{"formula": "S2 Ti1", "sg": "P3̄m1", "case": "non-spin-polarized", "xc": "DFT-r2SCAN", "calculated VBM–CBM gap [eV]": 0.2, "lab value": "S2 Ti1 (P-3m1): band gap 0.2 eV (approximate, degenerate semiconductor)"}
{"formula": "Hf2 N3 Ti1", "sg": "P6₃/mmc", "xc": "DFT-r2SCAN", "mass density [g/cm3]": 11.24, "energy above the convex hull of competing phases [meV/atom]": 86, "cohesive energy (E_coh) [eV atom⁻¹]": 7.14, "total DOS at the Fermi energy [per eV per atom]": 0.40}
{"formula": "Ba1 P2 Pd3", "sg": "C2/m", "xc": "DFT-r2SCAN", "total magnetic moment per atom [μB/atom]": 0.0}
{"formula": "Al1 Se1 Si1", "sg": "R3̄m", "xc": "DFT-r2SCAN", "elastic shear modulus [GPa]": 19, "Young's modulus [GPa]": 46}